## MgZn₇Se₈ (F4̄3m), Ca substitutional on Mg, ordered alloy
r²SCAN with HSE06 band edges results
stable dopant charge state q (the only one): 0.00 e

## B1 PbS, Ge substitutional on Pb
r²SCAN+rVV10 with HSE06 band edges results
remark: this method missed its lab check
stable dopant charge state q (the only one): 0.00 e

## rhombohedral Bi₂Te₃, Se substitutional on Te, Wyckoff 3a site, 6-fold coordinated by Bi, mean neighbour distance 3.27 Å
HSE06 results
remark: this method missed its lab check
stable dopant charge state q (the only one): 0.00 e

## InAl₃As₄ (P4̄3m), Ga substitutional on Al, ordered alloy
HSE06 results
stable dopant charge state q (the only one): 0.00 e